Calculated properties

Compound, Symmetry, System, Method, Remark, Result
V2Pd, Fmmm, -, PET-OMat-S (machine-learned potential), -, bulk modulus 183 GPa
Lu2OSeF2, R-3m, +2% biaxial strain in the (11-20) plane, HSE, -, theoretical band gap 3.55 eV
tetragonal ZnAgIn, "P4/nmm, no. 129", in the unit cell of AuAgIn, GGA-PBEsol, -, "density of states within about 0.2 eV of the Fermi level 0.251 states/eV per atom; Drude plasma energy (mean over directions) 7.420 eV; Drude plasma energy (in the basal plane) 7.953 eV; Drude plasma energy (along c) 6.220 eV; resistivity times mean free path, ρλ (mean over directions) 11.56 10⁻¹⁶ Ω m²; resistivity times mean free path, ρλ (in the basal plane) 10.07 10⁻¹⁶ Ω m²"
tetragonal La₂CdCu, "P4/mmm, no. 123", -, PET-OMat-S (machine-learned potential), without LO-TO splitting, top optical phonon 105 cm-1
orthorhombic ZnGaAsO, "Pca2₁, no. 29", -, GGA-PBEsol, doubtful: the gap is so narrow that the bands may be inverted, hole mass (harmonic mean over directions) 1.164 m_e
hexagonal Na₃Sr₃AsSb₂, "P6̄2m, no. 189", under an applied pressure of 1.5 GPa, vdW-DF2, -, theoretical smallest direct gap 0.997 eV
trigonal Mg₃Mn₃Se₄Te₂, "P3m1, no. 156", -, r²SCAN, not the ground state, energy of formation -1.05 eV/atom
rhombohedral CsTlO₂, "R3̄m, no. 166", -1.5% equibiaxial strain in (0001), M05, -, theoretical band gap 3.49 eV
Al3SbS4Se2, Cm, -, SevenNet-0 (machine-learned potential), without LO-TO splitting, top optical phonon 434 cm-1
ScTiMn4, F-43m, -, r²SCAN, doubtful, net moment 0.58 μB/atom
tetragonal MnPt₅, "P4/mmm, no. 123", -, MACE-MPA-0 (machine-learned potential), not the ground state, bulk modulus 232 GPa
monoclinic SnPb₂O₆, "C2/m, no. 12", -, WC, -, volume 14.0 Å³/atom
rhombohedral Fr₄ZnSb₂, "R3̄m, no. 166", -, PET-MAD-S 1.6+D3(BJ) (machine-learned potential), -, lowest optical phonon at the zone centre (negative if imaginary) 26.74 cm⁻¹
orthorhombic SrNiRuSi₂, "F222, no. 22", -, HSE, -, volume 17.3 Å³/atom
rhombohedral Ba₂Mg₃In, "R3̄m, no. 166", -, HISS, -, lowest optical phonon at the zone centre (negative if imaginary) 75.94 cm⁻¹
γ′-tetranickel nitride, -, -, PET-OMat-S (machine-learned potential), -, volume 10.3 Å³/atom
orthorhombic RbO, "Cmce, no. 64", -, HSE, -, theoretical band gap 3.68 eV
rhombohedral Ga₄InAl₂N₇, "R3m, no. 160", -, GGA-PBEsol, without LO-TO splitting, top optical phonon 732 cm-1
La2Zn3, P-3m1, -, GGA-PBEsol, doubtful, Drude plasma energy (along c) 4.120 eV
BaPdSi2Ge, Fmm2, -, BLYP, -, volume 22.7 Å³/atom
orthorhombic Ba₅CaSr₃Mg₃, "Cmm2, no. 35", -, PET-MAD-S 1.6 (machine-learned potential), -, transverse speed of sound in a polycrystal 1.616 km/s; elastic Debye temperature 144.8 K
tetragonal Bi₂VSbO₈, "I4̄, no. 82", under an applied pressure of 5 GPa, DD-r2SCANH, -, theoretical smallest direct gap 3.798 eV
hexagonal Li₂Sr₂PBi, "P6̄m2, no. 187", -, DD-r2SCANH, -, theoretical band gap 1.63 eV
trigonal CuAuTe₂, "P3m1, no. 156", -, GGA-PBEsol, -, elastic constant C13 59.23 GPa; elastic constant C33 117.0 GPa; elastic constant C44 12.27 GPa; Drude plasma energy (mean over directions) 4.760 eV; Drude plasma energy (in the basal plane) 4.991 eV; Drude plasma energy (along c) 4.262 eV
tetragonal K₂GaH₅, "P4/mmm, no. 123", -, BLYP, -, hole mass (harmonic mean over directions) 0.766 m_e
orthorhombic Ti₆Nb₂VZn₃, "Cmmm, no. 65", +1.2% equibiaxial strain in (001), SOGGA11, -, theoretical band gap 0.00 eV
monoclinic Li₂CrOCl₅, "Cm, no. 8", -, mTASK, -, largest spin moment on one atom 1.674 μB
trigonal ordered In₀.₅Al₀.₅P₀.₅As₀.₅, "P3m1, no. 156", "uniaxial ε_[11̄00] = -4.5%, ε_⊥ = 0", GGA-PBEsol, -, "energy relative to the unstrained cell 19.22 meV/atom; uniaxial stress, positive in tension -5.680 GPa"
LaAgNiZn, R3m, -, HSE, -, elastic Debye temperature 216.4 K
Mg4Mn3RuAl4, Immm, -, r²SCAN, doubtful, bulk modulus 63 GPa
tetragonal SrIr₂Ge₂, "I4/mmm, no. 139", -, SevenNet-0 (machine-learned potential), -, volume 19.6 Å³/atom
tetragonal Cs₂MoF₅, "P4/mmm, no. 123", +0.75% equibiaxial strain in (001), r2SCAN+SOC, not the ground state, "largest spin moment on one atom 2.555 μB; largest orbital moment on one atom, in size 0.059 μB"